DFT results

crystal	symmetry	case	functional	remark	formation enthalpy [eV per atom]
orthorhombic Pb$_2$ScBiSn$_2$O$_9$	Cmmm	-	r2SCAN	-	-1.84
rhombohedral Pt$_2$SiGe$_2$	R3m	-	OFR2	doubtful: it includes the strain energy of another functional's geometry	0.08
monoclinic C$_2$H$_3$HgClN	P2$_1$/m	-	r2SCAN+rVV10	-	0.01
tetragonal Ti$_2$IrGe$_2$	P4/mbm	-	MACE-MPA-0 (machine-learned potential)	-	-0.64
tetragonal AgCuMgSiS$_4$	I$\bar{4}$	-	r2SCAN	-	-0.81
HfZrSiP	P-6m2	-	RPA@r2SCAN	-	-0.96
rhombohedral TiTa$_2$SiC$_4$	R3m	-	PBEsol	-	-0.40
trigonal SnMn$_2$F$_6$	P$\bar{3}$1m	-	PBEsol	-	-2.24
W2AlInS8	C2/m	C2/m order with 0% unlike pairs	r2SCAN	-	-0.66
ScNb4Fe5	P4/mmm	-	WC	-	-0.14
V4MnRu	P4/mmm	-	MS0	doubtful: it includes the strain energy of another functional's geometry	-0.34
tetragonal Hf$_2$TiGe$_2$	P4/mbm	-	PET-OMat-S (machine-learned potential)	-	-0.69
trigonal TiMo$_3$Se$_7$Te	P3m1	-	HSE06+D3(BJ)	doubtful: it includes the strain energy of another functional's geometry	-0.77
ZrHfO4	R-3m	-	LDA	-	-4.04
tetragonal Ir$_3$Ag$_2$Cu$_2$	I4mm	-	SevenNet-0 (machine-learned potential)	-	0.21
trigonal TeAsI	P3m1	-	LDA	doubtful: it includes the strain energy of another functional's geometry	-0.30
orthorhombic CrAg$_5$	Cmmm	-	rVV10	doubtful: it includes the strain energy of another functional's geometry	0.24
Pb3CdTe4	R-3m	-	PET-OMAD-S (machine-learned potential)	-	-0.34
tetragonal Rh$_4$NiAgZn$_6$	I4/mmm	-	MACE-MPA-0 (machine-learned potential)	-	-0.32
rhombohedral B$_2$Al$_3$N$_3$P$_2$	R3m	-	SCAN	doubtful: it includes the strain energy of another functional's geometry	-0.64
Ni2Pd2Au3In2	P-1	P-1 order with 43% unlike pairs	HSE06	doubtful: it includes the strain energy of another functional's geometry	-0.27
TiP-type HfAs	P63/mmc	-	LAK	-	-0.98
rhombohedral AgCu$_6$	R$\bar{3}$m	-	LDA	-	0.09
Ag2ZnAsSeS3	Cm	Cm order with 50% unlike pairs	r2SCAN	-	-0.27